First-principles data

DFT (r2SCAN) predicts that Sn6SiO8 [F-43m] (+3.38% shear strain between [110] and [001]) has a lowest zone-centre optic mode frequency (negative when imaginary) of -47.36 cm^-1 and an average ε_∞ of 4.936.